First-principles data

Crystal  System  Theory  Remark  Δ(migration barrier) vs r2SCAN, 10 Å from the lowest-energy site [eV]
interstitial Na in amorphous ZrSiO4  in charge state +1, mean value across supercells  RPA on r2SCAN's orbitals  not checked against measurements; a learned potential made the glass; from 1 of 2 cells  -0.01